Simulation summary

unsupported (100) nanosheet comprising 2 cationic layers of orthorhombic Pca21-HfO2, polar axis along c, in-plane lattice parameters relaxed, areas refer to the as-cut cell, clean surfaces | r2SCAN+rVV10 (remark: this method missed its lab check; the film left that phase as it relaxed, and what it became depends on the search) | (d_1,2 − d_bulk)/d_bulk for cation planes numbered from the surface (mean over both sides of the slab): -8.6 %